First-principles data

We ran DFT-PBE on orthorhombic Li2N3Cl (Pmn2_1) and found that its formation energy is -0.69 eV atom⁻¹. We ran DFT-r2SCAN on orthorhombic Zr2LaNaO6 (Imm2) and found that its formation energy is -3.45 eV atom⁻¹. We ran DFT-HSE06 on rutile hafnium oxide (P4_2/mnm) and found that its formation energy is -3.60 eV atom⁻¹. In experiments on HfO2 (phase not stated), the formation enthalpy is -271 kcal/mol, or -3.92 eV/atom (298 K). We ran DFT-PBE on Rb2WSe4 (C2/m) and found that its formation energy is -0.82 eV atom⁻¹. We ran r2SCAN+rVV10 on monoclinic CuKF4 (C2/c) and found that its formation energy is -2.23 eV atom⁻¹. We ran DFT-r2SCAN on orthorhombic VZrCsF7 (Cmcm) and found that its formation energy is -3.58 eV atom⁻¹. We ran r2SCAN+U on monoclinic bismuth manganite (BiMnO3) (P2_1/c) and found that its formation energy is -1.67 eV atom⁻¹. When tetragonal SnZnBa (P4/nmm) is calculated with DFT-r2SCAN, the formation energy is -0.60 eV atom⁻¹. When triclinic W2Ba5O11 (P1) is calculated with DFT-r2SCAN, the formation energy is -2.89 eV atom⁻¹. When monoclinic CuGdLiI5 (Cc) is calculated with DFT-r2SCAN, the formation energy is -1.18 eV atom⁻¹. We ran DFT-r2SCAN on TiTaN3 (Pnma) and found that its formation energy is -1.27 eV atom⁻¹. We ran DFT-r2SCAN on tetragonal PtK2H2 (I4/mmm) and found that its formation energy is -0.39 eV atom⁻¹. When tetragonal AlV3 (P4/mmm) is calculated with DFT-r2SCAN, the formation energy is -0.24 eV atom⁻¹. When orthorhombic Ga9La4Ge (Amm2) is calculated with DFT-r2SCAN, the formation energy is -0.76 eV atom⁻¹. We ran DFT-r2SCAN on orthorhombic In4IrNa (Cmme) (non-spin-polarized) and found that its formation energy is -0.14 eV atom⁻¹. When tetragonal Sn3Ni2Ca12 (I4/mmm) is calculated with DFT-r2SCAN, the formation energy is -0.38 eV atom⁻¹. When BaThO3 (Pnma) is calculated with DFT (LDA), the formation energy is -3.66 eV atom⁻¹. We ran r2SCAN+rVV10 on cubic InTl2LiF6 (Fm-3m) and found that its formation energy is -2.59 eV atom⁻¹. When Tl2UO4 (Pbam) is calculated with DFT-r2SCAN, the formation energy is -2.25 eV atom⁻¹. We ran r2SCANh on orthorhombic SrLiN (Pnma) and found that its formation energy is -0.59 eV atom⁻¹. We ran DFT-PBE on cubic Ti3Te (Pm-3n) and found that its formation energy is -0.33 eV atom⁻¹. We ran DFT-PBE on CsBiO2 (C2/c) and found that its formation energy is -1.33 eV atom⁻¹. We ran DFT-PBE on monoclinic Ta4Al2O13 (C2/m) and found that its formation energy is -2.88 eV atom⁻¹. We ran DFT-r2SCAN on tetragonal double perovskite IrCoSr2O6 and found that its formation energy is -1.96 eV atom⁻¹. We ran DFT-r2SCAN on orthorhombic TaCu2TlS4 (Ama2) and found that its formation energy is -0.76 eV atom⁻¹. We ran DFT-PBEsol on trigonal YAgSe2 (P-3m1) and found that its formation energy is -1.20 eV atom⁻¹. We ran DFT-r2SCAN on tetragonal Ni2MgY2 (P4/mbm) and found that its formation energy is -0.32 eV atom⁻¹. We ran DFT-r2SCAN on monoclinic Pt3Li2O7 (C2/m) and found that its formation energy is -1.00 eV atom⁻¹. When monoclinic VMgCl4 (P2/m) is calculated with r2SCAN+U, the formation energy is -1.80 eV atom⁻¹. We ran r2SCAN+rVV10 on cubic Bi6SrNa (Fm-3m) and found that its formation energy is -0.31 eV atom⁻¹. We ran r2SCAN+rVV10 on BaV2Sb2 (I4/mmm) (no spin) and found that its formation energy is -0.44 eV atom⁻¹. When monoclinic Fe3ZnO4 (C2/c) is calculated with r2SCAN+U, the formation energy is -1.47 eV atom⁻¹.